Computed values

RPBE//rev-vdW-DF2 gives atomic H adsorbed on Mo(110) precovered with 1.7 PhMe per nm² (1.75 nm² cell) (remark: the same calculation in rev-vdW-DF2 missed its lab check on clean surfaces; the search may have missed a lower arrangement of the layer; the clean surface's cell may differ in width) a weakening of adsorption relative to the clean surface (positive if weaker) of -0.07 eV.
DD-PBE0 on HSE06 geometries gives substitutional Cu on the Y site in cubic yttria in No. 206 (charge +2, spin 1, on the Y site with 6 O at a mean 2.28 Å, about C1 symmetry, nucleus: Cu with 4 O at 1.85 to 1.90 Å, part of the defect, 3.05 Å from the atom with the most spin) (remark: not checked against measurements; a lower, rearranged state exists) a copper-63 quadrupolar coupling constant of 98.9 MHz.
r2SCAN molecular dynamics gives the recoil ejection of F from the surface of rearranged form of fluorinated β-Ga2O3(010), with terminal F and bridging F (kick along the outward normal to the F atom, which has 2 F-Ga bonds to the surface and lies 0.31 Å below the highest atom, 1.37 nm² cell at 0 K, one trajectory after a recoil of 6.866 eV) an E⊥(F) at t = 6.65 fs of 5.62 eV, an E⊥(F) at t = 14.44 fs of 3.64 eV, an E⊥(F) at t = 22.54 fs of 2.29 eV, an E⊥(F) at t = 35.24 fs of 1.28 eV, an E⊥(F) at t = 51.75 fs of 0.82 eV and an E⊥(F) at t = 69.75 fs of 0.63 eV.
HSE06 hybrid DFT predicts that a S–Sn defect pair (S_Ge–Sn_Ge) in germanium (in its lowest form at each charge) has a minimum eigenvalue of the elastic dipole tensor P(q = +1), electron chemical potential at the VBM (positive for a defect that expands the host) of 4.2 eV, a second-largest principal value of the elastic dipole tensor Pij at q = +1 with the Fermi level at the valence band edge (positive sign for expansion) of 8.1 eV and a P1 in the +1 charge state for EF = Ev (elastic dipole principal values ordered P1 ≥ P2 ≥ P3, positive for dilatation of the crystal) of 8.1 eV.